First-principles data

Crystal  System  Functional  Remark  log10(k_rev/s⁻¹) at 300 °C, per site at unit coverages
N2H4* + Br* → NH2NH* + HBr* on Mo(110) predosed to 5.3 Br per nm²  lateral cell area: 1.12 nm²  harmonic transition-state theory on r2SCAN+rVV10//rev-vdW-DF2  the same calculation in rev-vdW-DF2 missed its lab check on clean surfaces' barriers; the layer rearranges into a higher form than its reference, and a lower one may exist  6.6